Calculated properties

compound, system, functional, remark, surface stress component parallel to the 5.04 Å lattice vector (positive = tensile) [N/m], "surface stress ⊥ 5.04 Å cell edge (+ tensile, − compressive) [N/m]", "absolute off-diagonal component of the surface stress tensor, with one axis along the 5.04 Å cell edge [N/m]"
unsupported (101) nanosheet comprising 8 cationic layers of orthorhombic Pca21-Hf0.5Zr0.5O2, "c as the polar axis, Hf layers alternating with Zr layers, 37 Å² surface cell with 3 H2O added to each side and 1 H⁺ removed from the positive side and placed on the negative side", r²SCAN+rVV10, not checked against measurements, 0.74, 1.13, 0.71